Computed values

* FeNbO$_4$ (iron(III) niobate) (Cmmm, No. 65), biaxial ε$_∥$ = +2% on (001) ≡ {001}_tet: PBEsol (remark: not the ground state; doubtful) density of states within about 0.4 eV of the Fermi level 0.250 states/eV per atom, spin polarisation near the Fermi level -17.84 %
* Mo$_2$WS$_3$Se$_3$ (Cm, No. 8), Sb atom occupying a Se lattice site (next to 3 Mo), substitution level 1/9: WC (remark: doubtful: it includes the strain energy of another functional's geometry) substitution energy 1.94 eV
* InScGa$_2$O$_6$ (P1, No. 1): PBEsol density 5.480 g/cm³, mean distance to the nearest neighbour 1.929 Å, lattice constant a 6.388 Å, lattice constant b 6.559 Å, lattice constant c 6.860 Å, mean distance from In to its 4 nearest neighbours 2.076 Å
* MnCr2S4 (I41/amd), neutral Cr-on-Mn antisite, 28-atom cell: SCAN (remark: doubtful) net spin moment of the cell 42.95 μB
* PbSiGe$_2$ (R3m, No. 160), Ga atom occupying a Si lattice site, substitution level 1/7: PBEsol density of states within about 0.4 eV of the Fermi level 0.162 states/eV per atom
* NbTiCN (P$\bar{1}$, No. 2), neutral antisite Ti on the Nb sublattice, 32-atom cell, μ$_i$ = μ$_i$(pure element): vdW-DF-C09 (remark: doubtful: it includes the strain energy of another functional's geometry) formation energy -1.07 eV
* AgAl6 (R-3), (11-20) surface, 3.8 Å film: PBEsol mean distance to the nearest neighbour 2.728 Å, distance between the film's outermost nuclei 2.779 Å, shortest distance between two atoms 2.706 Å
* Co3B (Pnma), (001) surface, 8.7 Å film: PET-OMat-S (machine-learned potential) surface energy 2.67 J/m2
* GeSi$_2$N$_4$ (Pm, No. 6): PBEsol lattice constant a 7.739 Å, lattice constant b 2.967 Å, lattice constant c 7.768 Å, density 3.961 g/cm³, mean distance to the nearest neighbour 1.749 Å, β of the conventional cell 119.7 °
* Al5As3Sb2 (R3m): MACE-MPA-0 (machine-learned potential) elastic constant C44 25.43 GPa, highest zone-centre vibration of the computed cell 343.4 cm⁻¹
* NiPdGe (P4/nmm, No. 129): MACE-MPA-0 (machine-learned potential) volume 14.0 Å³/atom
* AlIn$_2$Sb$_3$ (I$\bar{4}$m2, No. 119), Ga atom occupying an Al lattice site, substitution level 1/5: PBE (remark: doubtful: it includes the strain energy of another functional's geometry) substitution energy 0.07 eV
* PtCaSi$_3$ (I4mm, No. 107), Ba atom occupying a Ca lattice site, substitution level 1/5: LDA (remark: doubtful: it includes the strain energy of another functional's geometry) substitution energy 0.17 eV
* (11$\bar{2}$0) Zn$_2$SeTe surface (P3m1, No. 156), t$_{film}$ = 8.3 Å: LDA electron affinity 3.58 eV
* Al$_2$GaAsP$_2$ (Imm2, No. 44): GFN1-xTB (tight binding) volume 21.8 Å³/atom
* GeO$_2$ (germanium dioxide), (001) surface slab, ≈9-Å-thick layer: r2SCAN electron affinity 6.06 eV
* Bi3SbSe6, sheet: HSE06 computed band gap 1.23 eV
* VRuZr (P$\bar{6}$2m, No. 189): PET-MAD-S 1.6 (machine-learned potential) elastic constant C44 30.54 GPa, highest zone-centre vibration of the computed cell 270.9 cm⁻¹
* SnS$_2$ (tin disulfide) (Fd$\bar{3}$m, No. 227), (001) facet, t$_{film}$ = 5.2 Å: PET-OMat-S (machine-learned potential) surface energy 0.28 J/m2
* SnMo$_3$S$_8$ (P$\bar{6}$m2, No. 187): rev-vdW-DF2 lattice constant a 3.276 Å, lattice constant c 24.41 Å
* TaTe$_2$ (tantalum ditelluride) (P6$_3$/mmc, No. 194), 2D sheet, 1 layer thick: PBE+D3(BJ) cleavage energy 0.69 J/m2
* willemite-II silicon nitride: HSE06@PBE computed band gap 5.56 eV [experimental value: Si3N4 (amorphous): band gap = 5.0 eV (approximate value)]
* SnPbSTe (R3m), (11-20) surface, 11.0 Å film: PBE electron affinity 3.92 eV
* BaSrTi$_2$O$_6$ (BST50) (P4/mmm, No. 123): PBEsol volume 12.2 Å³/atom